DFT-r2SCAN run on MoPd4 intermetallic (No. 87), +3% biaxial strain parallel to (001) (remark: without LO-TO splitting) finished: top zone-centre optical mode = 205 cm^-1
DFT-HSE06 run on Zn2Ge2P2SbAs (No. 1) (remark: without LO-TO splitting) finished: top zone-centre optical mode = 375 cm^-1
Stillinger-Weber (force field) run on mercury cadmium selenide (Hg3Cd2Se5) (No. 160) (remark: without LO-TO splitting) finished: top zone-centre optical mode = 254 cm^-1
SevenNet-0+D3(BJ) (machine-learned potential) run on AsOCl (No. 129) (remark: without LO-TO splitting) finished: top zone-centre optical mode = 513 cm^-1
DFT-PBEsol run on scandium indium nitride (ScInN2) (No. 59), at a pressure of 2 GPa (remark: without LO-TO splitting) finished: top zone-centre optical mode = 575 cm^-1
PET-OMat-S (machine-learned potential) run on kotulskite (PdTe) (No. 194), +0.5% biaxial strain parallel to (0001) (remark: without LO-TO splitting) finished: top zone-centre optical mode = 173 cm^-1
DFT-r2SCAN run on In2NP (P3m1), +0.75% biaxial strain in the (0001) plane (remark: without LO-TO splitting) finished: top zone-centre optical mode = 539 cm^-1
SevenNet-0 (machine-learned potential) run on VIrCo (P63/mmc) (remark: without LO-TO splitting) finished: top zone-centre optical mode = 235 cm^-1